Simulation summary

adsorbate-free (111) surface of CoSi2 with Si/Co/Si as its top three atomic layers, surface Si atom (bonded to 3 Co and 2 Si, and to O of the adsorbate; 1.4 Å below the adsorbate-free surface's top heavy atom) beside reacted N2O (split into N2 (on Co) and O (on Si)), surface concentration Γ = 0.91 nm⁻² / r²SCAN+rVV10 (remark: other products may be lower) / shortest Si–Co bond length 2.27 Å / longest Si–Co bond 2.35 Å / minimum Si–Si bond length 2.54 Å / largest bond length d(Si–Si) 2.61 Å / interatomic distance of the Si-O bond (substrate to adsorbate) 1.74 Å